Simulation summary

With rev-vdW-DF2, we obtain for W(NtBu)2(NMe2)2 adsorbed on bare Co(0001) (coverage 0.68 per nm², intact) a length of the shortest adsorbate-to-surface N-Co bond of 2.05 Å.